DFT results

We ran HSE06 on r2SCAN geometries on an O atom (bonded to 1 In and 3 Zn; 3.82 Å from the defect) at an O vacancy (charge +2; the missing O was bonded to 1 In, 1 Ga and 2 Zn; nearest metals Zn at 1.9 Å, Ga at 2.4 Å, Zn at 2.5 Å, In at 2.6 Å and Ga at 3.4 Å) in amorphous InGaZnO4 (remark: such values missed their lab check; a learned potential made the glass; includes a lasting rearrangement of the glass) and found that its C_Q(¹⁷O) is -1.75 MHz.